[LDA+U] tavorite-type HFeSO₅ (remark: not the ground state): max. atomic spin moment ms = 4.413 μ_B; vs measured: HFeSO5 (Pnma): ordered moment 4.55 μB (for Fe, 4.2 K, neutron powder diffraction)